DFT results

| formula | space group | system | functional | volume [Å^3/atom] |
|---|---|---|---|---|
| NiPtCu6 | P4/nmm | - | r²SCAN | 11.9 |
| monoclinic zirconium tantalum platinum germanide ZrTa₃Pt₂Ge₄ | Cm, #8 | +0.5% uniaxial deformation along [001] | PET-OMAD-S (machine-learned potential) | 16.6 |
| cubic manganese cobalt germanide MnCo₂Ge | Fm3̄m, #225 | +3% biaxial strain parallel to (001) | r²SCAN | 11.8 |
| trigonal titanium niobium aluminum carbide Ti₅NbAl₂C₄ | P3m1, #156 | - | r²SCAN | 12.8 |
| C4H12F2CuN20 | P4nc | - | r²SCAN+D3(BJ) | 8.9 |
| tetragonal Rh₂Al₃ intermetallic | I4/mmm, #139 | - | r²SCAN | 13.7 |
| tetragonal Mn₂Au₃Al intermetallic | P4mm, #99 | - | PBEsol | 15.9 |
| monoclinic C4 Hf5 N2 Ti1 | C2/m, #12 | - | PBEsol | 11.6 |